First-principles data

r2SCAN molecular dynamics run on amorphous HfO2 with 6.7 OH per nm², then modified (OH replaced by Cl: 6.7 per nm²), recoil ejection of HfCl4 from the surface, kick along the outward normal to the group HfCl4 as a whole with ligands that it shared with its neighbours, which has 2 Hf-O and 4 Cl-Hf bonds to the surface and whose Hf lies 2.37 Å below the highest atom, 1.19 nm² cell at 0 K, one trajectory after a recoil of 11.8 eV (remark: a learned potential made the glass) finished: change in HfCl₄ height from 0 to 305.03 fs = 3.51 angstrom